First-principles data

At the HISS level, an O vacancy with added N near the interface of amorphous HfO2 on amorphous In2O3 (1.0 Å into the amorphous HfO2 from interface 1) (remark: one site in one model; a lower structure may be missing; includes a wider rearrangement of the stack; not checked against measurements) shows a passivation energy with respect to molecular N$_2$ for E$_F$ at midgap of amorphous In$_2$O$_3$ (exothermic < 0) of 0.70 eV and a reaction energy for passivating the defect with NH$_3$ and liberating 3/2 H$_2$, Fermi level at the middle of the amorphous In$_2$O$_3$ band gap (exothermic negative) of 1.93 eV.
At the RPBE//rev-vdW-DF2 level, the dissociation of adsorbed SiHCl$_2$ into adsorbed SiHCl and Cl on Rh(111) (remark: not checked against measurements) shows a Δ$_r$E for separately adsorbed species of -0.51 eV.
According to DFT (LDA), polar orthorhombic (Pca21) Hf0.5Zr0.5O2 with Ga on 6.25% of the cation sites and compensating vacancies on 1.56% of the O sites ((001) film at -3% biaxial strain, one quasi-random Hf15Zr15Ga2O63 cell, lowest unconstrained path found for polarization reversal in 32 formula units) (remark: not checked against measurements; the path passes a structure below both polar states) has a ferroelectric switching energy barrier of 28.0 meV per formula unit.
According to DFT-r2SCAN, a Ga atom (bonded to 4 O; 3.79 Å from the defect) at interstitial H (charge -1; as a hydroxyl; nearest metals Ga at 2.0 Å, Ga at 2.5 Å, Ga at 2.5 Å, Ga at 3.1 Å and Ga at 3.7 Å) in a-Ga$_2$O$_3$ (remark: such values missed their lab check; a learned potential made the glass; metals trap two of the electrons, and in HSE06 such forms are almost never as stable as charge +1) has a ⁷¹Ga quadrupolar coupling constant C_Q of -17.1 MHz and an electric field gradient asymmetry parameter of 0.34.
According to rev-vdW-DF2//r2SCAN+rVV10, MoOCl$_4$(ads) on a-SiO$_2$, OH site density 4.1 /nm² (molecularly adsorbed at 0.69 per nm²) (remark: the same calculation in r2SCAN+rVV10 missed its lab check; one small patch, and a learned potential made the glass; the surface is metastable, as it has a lower form) has an adsorption energy, negative when adsorption is favourable of -0.78 eV.
According to LAK on r2SCAN geometries, silicon (space group Fd-3m) substitutionally doped with gallium to 9.2×10²⁰ atoms/cm³ (1.85 atomic percent) (periodically repeated neutral dopants, lattice constants fixed at the undoped r2SCAN values, no SOC) (remark: the same calculation in HSE06 missed its lab check) has a hole optical effective mass of 0.394 m_0 and an unscreened plasma energy ħω_p of 1.79 eV.
According to LDA on r2SCAN+rVV10 geometries, a free-standing (111) slab of monoclinic (P21/c) HfO$_2$ with 5 cation layers (H$_2$O adsorbed on both faces, 6 per 49 Å² on each) (remark: not checked against measurements) has a formation energy relative to monoclinic P21/c bulk and gas-phase H$_2$O at 0 K of -385.1 meV per cation.
According to rev-vdW-DF2//r2SCAN+rVV10, the reaction [C5H4N]* + Hf(NEtMe)4 → NEtMe* + [C5H4N]Hf(NEtMe)3* (Hf(NEtMe)4 = tetrakis(ethylmethylamido)hafnium) at a full inhibitor layer of pyridine (bound by pyridine → C5H4N* + ½ H2; 4.7 per nm²) on bare copper(111) (surface cell area 1.48 nm²) (remark: not checked against measurements; a surface atom is drawn up, over an unknown barrier; from a constrained structure, not a true saddle) has a ΔE$_{TS}$ (vs. separated reactants) of 3.16 eV and an activation barrier from the adsorbed state of 3.80 eV.